Computed values

a (101)-oriented Ti$_6$Al$_2$N surface (I4/mmm) was studied in r²SCAN, where its surface energy equals 1.96 J/m2.
a (30-31)-oriented Mn$_3$Pd surface (P6$_3$/mmc) was studied in r²SCAN, where its surface energy equals 1.71 J/m2.